bare β-Ga2O3(010), surface Ga atom (bonded to H and 3 O; 0.1 Å above the adsorbate-free surface's top heavy atom) beside reacted H2 (split into H (on Ga) and H (on O)), coverage 0.73 per nm² by r²SCAN+rVV10 (remark: the surface is metastable, as it has a lower form; other products may be lower) -> internuclear distance of the gallium-hydrogen bond 1.56 Å, min. Ga-O bond distance 1.79 Å, distance from Ga to its farthest bonded O neighbor 1.94 Å